Calculated properties

According to PET-OMat-S (machine-learned potential), BaSrLaCa3 (I4/mmm) has a formation energy of 0.08 eV atom⁻¹. According to PET-OMat-S (machine-learned potential), MoB3 (R-3m) has a formation energy of -0.31 eV atom⁻¹. At the PET-OMat-S (machine-learned potential) level, Gd3Te2Se (P-3m1, no. 164) (remark: not the ground state) shows a formation energy of -1.57 eV atom⁻¹. At the hybrid DFT (HSE06) level, Cu2HgGeSe3Te (Cm) shows a formation energy of -0.32 eV atom⁻¹. According to WC, the Cu-Au compound Cu5Au (C2/m, no. 12) (remark: doubtful: it includes the strain energy of another functional's geometry) has a formation energy of -0.01 eV atom⁻¹. According to DFT (r2SCAN), Ti3Ru2Ga (P4/mmm) has a formation energy of -0.69 eV atom⁻¹. At the DFT (r2SCAN) level, half-Heusler LuNiSb (F-43m) shows a formation energy of -0.96 eV atom⁻¹. According to SCAN, NaLiAl2Se4 (sodium lithium aluminum selenide) (I-4, no. 82) (remark: doubtful: it includes the strain energy of another functional's geometry) has a formation energy of -1.21 eV atom⁻¹.